With harmonic transition-state theory on optB88-vdW//rev-vdW-DF2, we obtain for MoO2F2* → MoOF2* + O* on Mo(110) precovered with 10.7 Si/nm² (supercell area of 1.12 nm²) (remark: the same calculation in rev-vdW-DF2 missed its lab check on clean surfaces' barriers; the barrier may be too high, as the path starts above the reactants' lowest state; may be too fast, as any rise to the separated fragments isn't counted) a log10 of the reaction probability per incident gas molecule at 300 °C of 0.0.
With harmonic transition-state theory on r2SCAN+rVV10//rev-vdW-DF2, we obtain for the reaction HCOOH* → HCOO* + H* on Ru(0001) precovered with 1.9 (Cp) per nm² (1.59 nm² cell) (remark: the same calculation in rev-vdW-DF2 missed its lab check on clean surfaces' barriers; any barrier to entering the layer is left out) a log₁₀ of the reaction probability per gas-surface collision at 300 °C, without blocking by the layer of 0.0.